parallel bilayer of GaSe-type AlSe on PtSe2 in AbC CaaC stacking, sites lettered from the bottom, anions in capitals, strained to a common lattice
functional: rev-vdW-DF2
remark: not checked against measurements; sensitive to the choice of valence shells
energy relative to AbC AbbA stacking: 75.87 meV per unit cell
van der Waals gap (distance between facing atomic planes): 3.781 Å

bilayer of GaSe-type Ga2SSe (S-Ga-Ga-Se from the bottom) on ZrS2 in AbC BccB stacking, sites lettered from the bottom, anions in capitals, strained to a common lattice
functional: HSE06-D3(BJ) on r2SCAN+rVV10 geometries
remark: not checked against measurements; sensitive to the layer spacing, which this method didn't relax
energy relative to AbC AbbA stacking: 20.69 meV per unit cell

bilayer of GaSe-type Ga2SSe (S-Ga-Ga-Se from the bottom) on SnS2 midway between AbC AbbA and AbC BccB stacking, sites lettered from the bottom, anions in capitals, strained to a common lattice
functional: r2SCAN+rVV10
remark: not checked against measurements
energy relative to AbC AbbA stacking: 14.82 meV per unit cell
van der Waals gap (distance between facing atomic planes): 3.240 Å
dipole potential step (upper vacuum relative to lower vacuum): 243.0 mV

bilayer of GaSe-type Ga2SSe (S-Ga-Ga-Se from the bottom) on PtSe2 in AbC CaaC stacking, sites lettered from the bottom, anions in capitals, strained to a common lattice
functional: LDA
remark: not checked against measurements
energy relative to AbC AbbA stacking: 75.79 meV per unit cell
van der Waals gap (distance between facing atomic planes): 3.717 Å
dipole potential step (upper vacuum relative to lower vacuum): 293.9 mV

bilayer of GaSe-type GaInS2 (S-In-Ga-S from the bottom) on PtSe2 in AbC CaaC stacking, sites lettered from the bottom, anions in capitals, strained to a common lattice
functional: LDA
remark: not checked against measurements
energy relative to AbC AbbA stacking: 73.59 meV per unit cell
van der Waals gap (distance between facing atomic planes): 3.606 Å
dipole potential step (upper vacuum relative to lower vacuum): 353.8 mV

bilayer of GaSe-type Ga2SeTe (Se-Ga-Ga-Te from the bottom) on ZrSe2 in AbC CaaC stacking, sites lettered from the bottom, anions in capitals, strained to a common lattice
functional: rev-vdW-DF2
remark: not checked against measurements; rough, as the gap is nearly or fully closed; sensitive to the choice of valence shells
energy relative to AbC AbbA stacking: 86.90 meV per unit cell
van der Waals gap (distance between facing atomic planes): 3.722 Å

bilayer of GaSe-type GaInS2 (S-Ga-In-S from the bottom) on SnS2 in AbC BccB stacking, sites lettered from the bottom, anions in capitals, strained to a common lattice
functional: optB86b-vdW
remark: not checked against measurements
energy relative to AbC AbbA stacking: 3.37 meV per unit cell
van der Waals gap (distance between facing atomic planes): 3.033 Å
dipole potential step (upper vacuum relative to lower vacuum): -307.0 mV
frequency of the shearing vibration between rigid layers: 17.1 cm⁻¹
out-of-plane rigid-layer mode frequency: 31.4 cm⁻¹